Computed values

CaTaIr [P4/nmm], (100) surface, 4.5 Å film
functional: BEEF-vdW
remark: doubtful: it includes the strain energy of another functional's geometry
surface energy: 1.44 J/m2

SrCaAu2Ga2 [P-3m1], (11-20) surface, 6.8 Å film
functional: HSE06
remark: doubtful: it includes the strain energy of another functional's geometry
surface energy: 0.97 J/m2

tetragonal Bi2O2Se [I4/mmm], Te dopant on a Se site (TeSe), on 1 of 5 sublattice sites
functional: HSE06
substitution energy: 0.53 eV

tetragonal Sc2Zn2Sn [P4/mbm], (100) face, thickness t = 10.2 Å
functional: PBEsol
surface energy: 1.34 J/m2

rhombohedral Co8Ge5Si3 [R3], neutral antisite Si on the Ge sublattice (SiGe) (site 3 of 3), 32-site supercell
functional: r2SCAN+rVV10
density of states within about 0.4 eV of the Fermi level: 0.507 states/eV per atom

Hf3ZrTiSe10, Cl dopant on a Se site (ClSe) (site 2 of 10) in a sheet, on 1 of 20 sublattice sites
functional: r2SCAN
work function: 5.06 eV

monoclinic Y6Bi3TeSe2 [C2/m]
functional: PBEsol
energy of formation: -1.32 eV/atom

B20 NiSi, Ti dopant on a Si site (TiSi), on 1 of 16 sublattice sites
functional: PBEsol
density of states within about 0.4 eV of the Fermi level: 0.439 states/eV per atom